crystal	symmetry	method	remark	result
Zn2CuGe	P6_3/mmc, hexagonal	SevenNet-l3i5 (machine-learned potential)	-	C11 110.8 GPa; C12 112.8 GPa; C13 66.05 GPa; C33 114.2 GPa; C44 7.40 GPa
Pb3Mg2	R-3m, rhombohedral	AM05	-	C11 53.59 GPa; C12 34.39 GPa; C13 31.84 GPa; C33 52.66 GPa; C44 -8.03 GPa
CaZnSi2	R-3m	PET-OMAD-S (machine-learned potential)	doubtful: the cell is unstable against strain in DFT	C11 75.96 GPa; C12 101.2 GPa; C13 12.55 GPa; C33 120.3 GPa; C44 4.11 GPa
Zn2Mg2La	I4/mmm, tetragonal	GGA-PBEsol	doubtful: the cell is unstable against strain in DFT	C11 39.57 GPa; C12 75.15 GPa; C13 44.69 GPa; C33 76.74 GPa; C44 33.66 GPa
Zn2CuNb	P4/mmm, tetragonal	PET-OMAD-S (machine-learned potential)	-	C11 161.6 GPa; C12 85.18 GPa; C13 134.4 GPa; C33 142.0 GPa; C44 101.8 GPa
IrLiO2	P-3m1, trigonal	GGA-PBEsol	doubtful: the cell is unstable against strain in DFT	C11 232.9 GPa; C12 76.22 GPa; C13 33.67 GPa; C33 216.2 GPa; C44 -4.27 GPa
Na2N3Br	P4/mbm, tetragonal	PET-OMat-S (machine-learned potential)	-	C11 44.44 GPa; C12 52.72 GPa; C13 -18.28 GPa; C33 93.58 GPa; C44 -1.27 GPa
Au3Ta2	P4/nmm, tetragonal	MACE-MPA-0 (machine-learned potential)	doubtful: the cell is unstable against strain in DFT	C11 218.4 GPa; C12 240.9 GPa; C13 183.8 GPa; C33 297.1 GPa; C44 71.13 GPa
Na3H2At	I4/mmm, tetragonal	PET-MAD-S 1.6+D3(BJ) (machine-learned potential)	-	C11 24.94 GPa; C12 26.05 GPa; C13 5.05 GPa; C33 39.86 GPa; C44 9.61 GPa
Rh3As2	P-3m1, trigonal	GGA-PBEsol	doubtful: the cell is unstable against strain in DFT	C11 193.2 GPa; C12 254.5 GPa; C13 151.4 GPa; C33 212.6 GPa; C44 -48.93 GPa
CoCu	Pm-3m	HISS	doubtful	C11 127.1 GPa; C12 104.0 GPa; C44 -176.7 GPa
Pb3MgZnTe5	R3m	PET-OMat-S (machine-learned potential)	-	C11 18.54 GPa; C12 68.49 GPa; C13 25.79 GPa; C33 64.72 GPa; C44 -19.42 GPa
HgLi2Se	Fm-3m, cubic	PET-MAD-S 1.6 (machine-learned potential)	-	C11 69.52 GPa; C12 10.26 GPa; C44 -9.22 GPa
Cu2ScLaO2Te2	P4mm, tetragonal	HSE	doubtful: the cell is unstable against strain in DFT	C11 152.3 GPa; C12 44.70 GPa; C13 49.94 GPa; C33 104.4 GPa; C44 -46.40 GPa
SrCa2I6	P-62m, hexagonal	MACE-MPA-0+D3(BJ) (machine-learned potential)	doubtful: the cell is unstable against strain in DFT	C11 5.43 GPa; C12 68.92 GPa; C13 22.16 GPa; C33 30.35 GPa; C44 15.12 GPa
NiBaS3	P6_3/mmc, hexagonal	PET-OMAD-S (machine-learned potential)	-	C11 83.84 GPa; C12 37.73 GPa; C13 27.59 GPa; C33 77.44 GPa; C44 -4.64 GPa
Cd2Cu2SiGe	P-6m2	SevenNet-0 (machine-learned potential)	doubtful: it relaxed to a cell whose proportions differ from the given one's by over 8%	C11 114.5 GPa; C12 103.6 GPa; C13 63.34 GPa; C33 76.75 GPa; C44 -2.48 GPa
Ti2Au	I4/mcm	PET-OMat-S (machine-learned potential)	-	C11 135.4 GPa; C12 116.9 GPa; C13 86.99 GPa; C33 210.7 GPa; C44 8.79 GPa
HfPt3B	Pm-3m	GGA-PBEsol	doubtful: the cell is unstable against strain in DFT	C11 341.3 GPa; C12 172.8 GPa; C44 -52.19 GPa
IrSi	P4/nmm, tetragonal	GGA-PBEsol	doubtful: the cell is unstable against strain in DFT	C11 173.6 GPa; C12 353.4 GPa; C13 181.6 GPa; C33 315.8 GPa; C44 73.47 GPa
AgAcOTe	P4/nmm, tetragonal	MACE-MPA-0+D3(BJ) (machine-learned potential)	-	C11 128.3 GPa; C12 50.38 GPa; C13 45.31 GPa; C33 72.48 GPa; C44 31.80 GPa
Ag2SrTe2	P-3m1, trigonal	GGA-PBEsol	doubtful: the cell is unstable against strain in DFT	C11 71.02 GPa; C12 38.70 GPa; C13 34.03 GPa; C33 68.81 GPa; C44 -18.86 GPa
In2FeMn	Fm-3m, cubic	GGA-PBEsol	doubtful: the cell is unstable against strain in DFT	C11 84.39 GPa; C12 111.1 GPa; C44 63.99 GPa
InRhPtSc	F-43m, cubic	GGA-PBEsol	doubtful: the cell is unstable against strain in DFT	C11 131.0 GPa; C12 182.1 GPa; C44 82.14 GPa